First-principles data

Formula; System; Theory; Remark; Isotropic hyperfine parameter a for ²⁷Al [MHz]; ²⁷Al dipolar hyperfine coupling b (A∥ = a_iso + 2b) [MHz]
wurtzite AlN; Zn-for-Al substitution, charge 0, spin 1/2, about C3v symmetry, nucleus: Al with 4 N at 1.87 to 1.90 Å, 1.9 Å from the atom with the most spin, mean of 3 alike; r²SCAN on HSE06 geometries; the isotropic part lacks core polarization; -21.6; 0.71